Computed values

* tetragonal intermetallic Ti3RuZn4 [P4/mmm]: r2SCAN+D3(BJ)-ATM average DOS within approximately ±0.2 eV of the Fermi level 0.811 states/eV per atom
* Zr2CN4 [P-3m1]: PET-OMAD-S (machine-learned potential) bulk modulus 166 GPa
* Hf3TiC4 [Pm-3m]: r2SCAN computed VBM–CBM gap 0.00 eV
* rhombohedral cadmium indium tin oxide (CdIn2SnO6) [R3]: r2SCAN ε(0) 12.1
* monoclinic lanthanum yttrium gallium germanide (LaYGaGe) [C2]: r2SCAN+SOC average DOS within approximately ±0.4 eV of the Fermi level 0.665 states/eV per atom
* monoclinic copper germanium sulfide, uniaxial strain ε = +1.6% along [001]: r2SCAN lowest optical phonon frequency at Γ (imaginary shown as negative) 69.24 1/cm
* orthorhombic intermetallic Ta3Mo [Cmmm]: PBEsol total EPC strength λ 0.617, electronic MFP λ_e (T = 300 K) 5.522 nm
* tetragonal yttrium vanadium selenide (YVSe4) [I41/a]: PBE0-1/3+SOC computed VBM–CBM gap 2.09 eV
* BeCdSi2As4 [I-4]: PBEsol (remark: doubtful) ε(0) 14.1
* Nb2Ru2CN3 [P2/m]: r2SCAN ρ 8.875 g cm⁻³, avg. NN distance r_NN 2.108 Å, a-axis length 5.084 Å, lattice parameter b 2.969 Å, unit cell dimension c 5.491 Å, conventional unit-cell parameter β 93.68 degrees
* rhombohedral potassium rhodium selenide (KRhSe2) [R-3m]: TM volume 22.5 A^3/atom
* Mg5S4Te [R3m]: PBEsol (remark: doubtful) ε(0) 7.3